DFT results

[r2SCAN] TiSn4Ge3O12 [R-3]: V/N = 15.6 Å3/atom
[r²SCAN+rVV10] Hg3ZnBeSe5 [P1, no. 1]: V/N = 24.6 Å3/atom
[r²SCAN+rVV10] Th3ReC4 [Pmmm, no. 47]: V/N = 16.9 Å3/atom
[r²SCAN+rVV10] NaPtAsS2 [P21, no. 4]: V/N = 21.5 Å3/atom